Computed values

According to RPA@r2SCAN, Ti5CrSi2 (space group #115) has an energy of mixing ΔE_mix (reference states: Ti3Si and Cr3Si, both in space group Pm-3n) of 19.72 meV/atom.